1. titanium molybdenum telluride (TiMoTe$_4$) in Pmmn, No. 59: r2SCAN+rVV10 density 6.854 g/cm³, mean distance to the nearest neighbour 2.737 Å, lattice constant a 3.617 Å, lattice constant b 13.75 Å, lattice constant c 6.373 Å, mean distance from the Ti site to its 6 nearest neighbours 2.761 Å
2. Ca-Mg-Co compound Ca$_2$MgCo$_2$ in Immm, No. 71: PBEsol density 3.718 g/cm³, mean distance to the nearest neighbour 2.644 Å, lattice constant a 4.402 Å, lattice constant b 5.047 Å, lattice constant c 8.939 Å, mean distance from the Co site to its 3 nearest neighbours 2.499 Å
3. Ga2Sb2SeSTe4 in P2/m: r2SCAN+D3(BJ) density 6.016 g/cm³, mean distance to the nearest neighbour 2.754 Å, lattice constant a 7.124 Å, lattice constant b 3.972 Å, lattice constant c 10.03 Å, β of the conventional cell 102.3 °
4. magnesium mercury oxide (Mg$_2$HgO$_3$) in R$\bar{3}$m, No. 166: r2SCAN density 6.981 g/cm³, mean distance to the nearest neighbour 2.041 Å, lattice constant a 3.108 Å, lattice constant c 25.35 Å, mean distance from the Mg site to its 6 nearest neighbours 2.119 Å
5. Ta$_2$TiSiC$_4$ in P3m1, No. 156: r2SCAN density 7.848 g/cm³, mean distance to the nearest neighbour 2.003 Å, lattice constant a 3.282 Å, lattice constant c 11.02 Å, mean distance from the Ta site to its 4 nearest neighbours 2.070 Å
6. SnHgNa$_2$Se$_2$S$_2$ in C2, No. 5: PBEsol density 4.305 g/cm³, mean distance to the nearest neighbour 2.549 Å, lattice constant a 9.219 Å, lattice constant b 10.49 Å, lattice constant c 6.509 Å, β of the conventional cell 134.0 °
7. titanium platinum tin silicide (Ti$_4$Pt$_4$SnSi$_3$) in P$\bar{4}$3m, No. 215: r2SCAN density 9.249 g/cm³, mean distance to the nearest neighbour 2.550 Å, lattice constant a 5.953 Å, mean distance from Sn to its 4 nearest neighbours 2.660 Å, mean distance from Si to its 4 nearest neighbours 2.551 Å
8. Ni2In-type SrF2 in P63/mmc: r2SCAN density 4.972 g/cm³, mean distance to the nearest neighbour 2.513 Å, lattice constant a 4.125 Å, lattice constant c 5.693 Å, shortest distance from Sr to another atom 2.382 Å [lab value: SrF2 (Fm-3m): density 4.24 g/cm³ (theoretical full density)]
9. ErPtBi in F-43m: PBEsol density 12.88 g/cm³, mean distance to the nearest neighbour 2.881 Å, lattice constant a 6.654 Å, mean distance from the Bi site to its 4 nearest neighbours 2.881 Å
10. trigonal Zr2SSeTe2 in P3m1, No. 156: r2SCAN+D3(BJ) density 5.562 g/cm³, mean distance to the nearest neighbour 2.772 Å, lattice constant a 3.763 Å, lattice constant c 13.36 Å, mean distance from the Zr site to its 6 nearest neighbours 2.785 Å
11. Ag$_3$SbTe$_4$ in I$\bar{4}$2m, No. 121: r2SCAN density 5.972 g/cm³, mean distance to the nearest neighbour 2.775 Å, lattice constant a 6.460 Å, lattice constant c 12.73 Å, mean distance from the Ag site to its 4 nearest neighbours 2.781 Å
12. OsGaIn in I4mm: r2SCAN density 12.65 g/cm³, mean distance to the nearest neighbour 2.678 Å, lattice constant a 3.286 Å, lattice constant c 9.113 Å, mean distance from the In site to its 10 nearest neighbours 2.874 Å
13. Sr$_5$Se$_3$STe in Cm, No. 8: r2SCAN density 4.388 g/cm³, mean distance to the nearest neighbour 3.074 Å, lattice constant a 14.10 Å, lattice constant b 6.340 Å, lattice constant c 9.981 Å, β of the conventional cell 134.9 °
14. SrCa3O4 in Pm-3m, +1% biaxial strain in the (001) plane: r2SCAN density 3.778 g/cm³, mean distance to the nearest neighbour 2.438 Å, shortest distance from Sr to its first shell of neighbours 2.438 Å, longest distance from Sr to its first shell of neighbours 2.475 Å, strain normal to the (001) plane -0.512 %
15. Zn$_4$SSe$_2$Te in R3m, No. 160: r2SCAN density 5.155 g/cm³, mean distance to the nearest neighbour 2.433 Å, lattice constant a 4.040 Å, lattice constant c 39.59 Å, mean distance from the Zn site to its 4 nearest neighbours 2.477 Å
16. Zr-Cu-Ni-Ga compound ZrCu$_2$Ni$_2$Ga in Imm2, No. 44: r2SCAN density 8.506 g/cm³, mean distance to the nearest neighbour 2.520 Å, lattice constant a 4.751 Å, lattice constant b 4.905 Å, lattice constant c 6.793 Å, mean distance from Ni to its 6 nearest neighbours 2.423 Å
17. Lu$_2$OSeF$_2$ in R$\bar{3}$m, No. 166: HSE06 density 8.967 g/cm³, mean distance to the nearest neighbour 2.340 Å, lattice constant a 3.844 Å, lattice constant c 41.92 Å, mean distance from the Lu site to its first shell of neighbours 2.308 Å
18. ZrIr in Cmcm: r2SCAN density 13.32 g/cm³, mean distance to the nearest neighbour 2.803 Å, lattice constant a 7.254 Å, lattice constant b 8.690 Å, lattice constant c 4.485 Å, mean distance from the Zr site to its first shell of neighbours 2.917 Å
19. zinc lead sulfide (ZnPb$_2$S$_3$) in Immm, No. 71: r2SCAN density 6.886 g/cm³, mean distance to the nearest neighbour 2.680 Å, lattice constant a 3.871 Å, lattice constant b 5.854 Å, lattice constant c 12.26 Å, mean distance from the Zn site to its 6 nearest neighbours 2.673 Å
20. AlIn$_5$N$_4$As$_2$ in P3m1, No. 156: r2SCAN density 6.062 g/cm³, mean distance to the nearest neighbour 2.178 Å, lattice constant a 3.718 Å, lattice constant c 18.46 Å, mean distance from the N site to its 4 nearest neighbours 2.197 Å
21. ruthenium silicide (Ru$_2$Si) in Fm$\bar{3}$m, No. 225: PBEsol density 8.867 g/cm³, mean distance to the nearest neighbour 2.410 Å, lattice constant a 5.566 Å, mean distance from the Ru site to its 4 nearest neighbours 2.410 Å [lab value: Ru2Si (orthorhombic, Pnma): density 9.75 g/cm³]
22. hafnium indium boride (Hf$_3$InB) in Pm$\bar{3}$m, No. 221: r2SCAN density 11.40 g/cm³, mean distance to the nearest neighbour 2.482 Å, lattice constant a 4.584 Å, mean distance from the Hf site to its 2 nearest neighbours 2.292 Å
23. BaGe$_2$I$_6$ in R$\bar{3}$m, No. 166: r2SCAN+rVV10 density 4.818 g/cm³, mean distance to the nearest neighbour 3.156 Å, lattice constant a 4.446 Å, lattice constant c 63.05 Å, mean distance from the Ge site to its 6 nearest neighbours 3.051 Å
24. yttrium copper arsenide (YCu$_5$As) in P4/mmm, No. 123: r2SCAN density 7.148 g/cm³, mean distance to the nearest neighbour 2.573 Å, lattice constant a 4.071 Å, lattice constant c 6.751 Å, mean distance from the Cu site to its first shell of neighbours 2.699 Å
25. potassium sodium fluoride (KNa$_4$F$_5$) in R$\bar{3}$m, No. 166: HSE06 density 2.739 g/cm³, mean distance to the nearest neighbour 2.373 Å, lattice constant a 3.374 Å, lattice constant c 41.70 Å, mean distance from the F site to its 6 nearest neighbours 2.396 Å
26. Zn$_4$OTe$_3$ in P$\bar{4}$3m, No. 215, biaxial ε$_∥$ = +3%, (001) plane: r2SCAN density 5.723 g/cm³, mean distance to the nearest neighbour 2.307 Å, shortest distance from O to its first shell of neighbours 2.094 Å, longest distance from O to its first shell of neighbours 2.094 Å, strain normal to the (001) plane -3.711 %
27. barium magnesium oxide (Ba$_2$MgO$_3$) in Immm, No. 71: HSE06 density 5.670 g/cm³, mean distance to the nearest neighbour 2.389 Å, lattice constant a 3.465 Å, lattice constant c 11.24 Å
28. barium nickel rhodium phosphide (BaNiRhP$_2$) in I$\bar{4}$m2, No. 119: r2SCAN density 6.215 g/cm³, mean distance to the nearest neighbour 2.514 Å, lattice constant a 3.946 Å, lattice constant c 12.39 Å, mean distance from the Ni site to its 4 nearest neighbours 2.296 Å
29. Sc-Ni-Pd compound Sc$_2$NiPd in P4/mmm, No. 123: r2SCAN density 6.336 g/cm³, mean distance to the nearest neighbour 2.764 Å, lattice constant a 3.195 Å, lattice constant c 6.547 Å, mean distance from the Ni site to its 8 nearest neighbours 2.737 Å
30. AuMgCsSeS in C2/m, No. 12: r2SCAN density 5.348 g/cm³, mean distance to the nearest neighbour 2.649 Å, lattice constant a 14.43 Å, lattice constant b 6.514 Å, lattice constant c 6.147 Å, β of the conventional cell 90.35 °
31. SrMgSn2Al in I-4m2: r2SCAN density 4.609 g/cm³, mean distance to the nearest neighbour 3.002 Å, lattice constant a 4.535 Å, lattice constant c 13.19 Å, mean distance from the Sn site to its 5 nearest neighbours 2.910 Å
32. Mg$_3$ZnSeTeS$_2$ in Pmm2, No. 25: r2SCAN density 3.385 g/cm³, mean distance to the nearest neighbour 2.476 Å, lattice constant a 4.155 Å, lattice constant b 8.360 Å, lattice constant c 5.776 Å, mean distance from Te to its 4 nearest neighbours 2.734 Å